Simulation summary

Compound, Symmetry, Functional, Electronic part of the relative permittivity at the r²SCAN level
CdCN2, R-3m, r²SCAN, 4.14
calcium yttrium selenide CaY2Se4, "I-42d, No. 122", r²SCAN, 7.85